Simulation summary

Q: What does PET-OMAD-S (machine-learned potential) give for a neutral Au-on-Zn antisite in Sr2Au3ZnGa4 in P-4m2 (40-atom cell, from the pure elements)?
A: The formation energy is -0.5 eV.

Task: estimate the PET-OMat-S (machine-learned potential) result for a neutral Cr vacancy in CrIr2Zn in P4/mmm (32-atom cell, from the pure elements).
Answer: formation energy 2.9 eV

Task: estimate the PET-OMat-S (machine-learned potential) result for a neutral Co-on-B antisite in LaFeCoB2 in I-4m2 (25-atom cell, from the pure elements).
Answer: formation energy 2.1 eV

Task: estimate the r²SCAN result for neutral interstitial calcium (Ca_i) in AlAuCaSr in Amm2 (24-atom supercell, elemental reference states) (remark: doubtful).
Answer: formation energy 1.6 eV

Task: estimate the rev-vdW-DF2 result for the neutral arsenic vacancy (VAs) (site 3 of 4) in As8Te3 in C2/m (33-atom supercell, Te-rich conditions).
Answer: formation energy 0.5 eV

Q: What does HSE06 give for the neutral indium vacancy (VIn) in In3Cu2Y3 in P31m (24-atom supercell, elemental reference states) (remark: doubtful: it includes the strain energy of another functional's geometry)?
A: The formation energy is 2.0 eV.

Q: What does HSE06 give for the neutral zinc vacancy (VZn) (site 2 of 3) in Zn9Mg2Ca in C2/m (36-atom supercell, elemental reference states) (remark: doubtful: it includes the strain energy of another functional's geometry)?
A: The formation energy is 0.4 eV.

Task: estimate the LDA result for a neutral O interstitial in Ni2B in Pnma (24-atom cell, Ni-rich) (remark: doubtful: it includes the strain energy of another functional's geometry).
Answer: formation energy -0.1 eV

Q: What does GGA-PBEsol give for neutral interstitial titanium (Ti_i) in Ir2Ti2La in I4/mmm (25-atom supercell, elemental reference states)?
A: The formation energy is 1.8 eV.

Q: What does GGA-PBEsol give for the neutral indium vacancy (VIn) in Al2GaInP4 in P-4m2 (32-atom supercell, elemental reference states) (remark: doubtful)?
A: The formation energy is 4.2 eV.

Q: What does r2SCAN+SOC give for the neutral tellurium vacancy (VTe) in La4PoTe3 in Pm-3m (32-atom supercell, elemental reference states) (remark: doubtful: it includes the strain energy of another functional's geometry)?
A: The formation energy is 4.5 eV.

Task: estimate the HSE06 result for a neutral tungsten antisite on the molybdenum site (WMo) in MoWTa2 in Fm-3m (32-atom supercell, elemental reference states) (remark: doubtful: it includes the strain energy of another functional's geometry).
Answer: formation energy 0.2 eV

Q: What does MACE-MPA-0 (machine-learned potential) give for a neutral lanthanum antisite on the titanium site (LaTi) in Ti2LaSrO6 in I-42m (40-atom supercell, elemental reference states) (remark: doubtful: the cell, or its vacuum, may be too small for this result)?
A: The formation energy is 1.7 eV.

Q: What does r²SCAN give for a neutral Ga-on-Mo antisite in MoGa3 in P42/mnm (32-atom cell, Ga-rich)?
A: The formation energy is 1.1 eV.

Q: What does r2SCAN+D3(BJ)-ATM give for neutral interstitial palladium (Pd_i) in Au6Pd in P4/mmm (28-atom supercell, Au-rich conditions)?
A: The formation energy is -0.7 eV.

Task: estimate the r²SCAN result for neutral carbon in an interstitial position (C_i) in AlZn3Y4 in Pmmm (32-atom supercell, elemental reference states).
Answer: formation energy -0.4 eV

Task: estimate the rMS-RPBEl result for neutral interstitial gallium (Ga_i) in GaMg2Ba2 in C2/c (40-atom supercell, elemental reference states) (remark: doubtful: it includes the strain energy of another functional's geometry).
Answer: formation energy 0.2 eV

Task: estimate the GGA-PBEsol result for a neutral Ti-on-Nb antisite in TiNbGaC in P63mc (32-atom cell, from the pure elements).
Answer: formation energy -0.4 eV

Q: What does GGA-PBEsol give for a neutral tantalum antisite on the chromium site (TaCr) in CrTa3 in P4/mmm (32-atom supercell, Cr-rich conditions)?
A: The formation energy is 0.3 eV.

Task: estimate the GGA-PBEsol result for the neutral oxygen vacancy (VO) (site 3 of 4) in NiMg7O8 in P4/mmm (32-atom supercell, elemental reference states).
Answer: formation energy 6.7 eV

Q: What does HSE06 give for the neutral nitrogen vacancy (VN) (6-fold site) in Zr4N5 in C2/m (27-atom supercell, N-rich conditions) (remark: doubtful: it includes the strain energy of another functional's geometry)?
A: The formation energy is 3.9 eV.

Q: What does GGA-PBEsol give for a neutral cobalt antisite on the iron site (CoFe) in Co3Fe2 in I4/mmm (25-atom supercell, Fe-rich conditions)?
A: The formation energy is 0.3 eV.

Q: What does GGA-PBEsol give for a neutral Hg-on-Eu antisite in EuHg in Pm-3m (32-atom cell, Hg-rich)?
A: The formation energy is -0.3 eV.

Task: estimate the BEEF-vdW result for a neutral Cd-on-Te antisite (next to 4 Cd) in Cd3ZnS2Te2 in P3m1 (32-atom cell, from the pure elements).
Answer: formation energy 2.3 eV

Q: What does LDA give for the neutral hafnium vacancy (VHf) in AlAuHf in P-6m2 (36-atom supercell, elemental reference states) (remark: doubtful: it includes the strain energy of another functional's geometry)?
A: The formation energy is 2.8 eV.

Q: What does PBEsol+D3(BJ) give for the neutral cadmium vacancy (VCd) (site 1 of 4) in Cd2MgTe3 in Cm (36-atom supercell, elemental reference states) (remark: doubtful: it includes the strain energy of another functional's geometry)?
A: The formation energy is 2.8 eV.

Q: What does LDA give for a neutral B-on-As antisite (site 7 of 8) in Ga6AlBAs8 in Pm (32-atom cell, from the pure elements) (remark: doubtful: it includes the strain energy of another functional's geometry)?
A: The formation energy is 2.7 eV.

Task: estimate the r²SCAN result for a neutral titanium antisite on the gallium site (TiGa) (site 1 of 2) in Ga6Ti in P63/mmc (28-atom supercell, Ga-rich conditions).
Answer: formation energy 1.3 eV

Q: What does LDA give for the neutral cadmium vacancy (VCd) in ZnCd6MgSe8 in I-4m2 (32-atom supercell, elemental reference states) (remark: doubtful: it includes the strain energy of another functional's geometry)?
A: The formation energy is 3.5 eV.

Q: What does r²SCAN give for a neutral Fe vacancy in Y3Fe2B2N3 in I4/mmm (50-atom cell, from the pure elements)?
A: The formation energy is 2.3 eV.

Task: estimate the BEEF-vdW result for a neutral S-on-Sn antisite (site 2 of 2) in Hf3Sn2S3Se7 in P3m1 (45-atom cell, from the pure elements) (remark: doubtful: it includes the strain energy of another functional's geometry).
Answer: formation energy 2.0 eV

Q: What does LDA give for the neutral selenium vacancy (VSe) (site 2 of 6) in Hf2Se3Te in Cm (36-atom supercell, elemental reference states) (remark: doubtful: it includes the strain energy of another functional's geometry)?
A: The formation energy is 3.5 eV.